Computed values

gaseous Te(NH2), name: amidotellurium by binary-encounter-Bethe (BEB) theory on Hartree-Fock orbitals with an ωB97M-V threshold (remark: not checked against measurements) → total ionisation cross section σ<sub>ion</sub> for 70 eV electrons 7.89 Å², total ionisation cross section σ<sub>ion</sub> for 100 eV electrons 7.31 Å², total ionisation cross section σ<sub>ion</sub> for 200 eV electrons 5.44 Å², total ionisation cross section σ<sub>ion</sub> for 500 eV electrons 3.04 Å², total ionisation cross section σ<sub>ion</sub> for 1000 eV electrons 1.81 Å²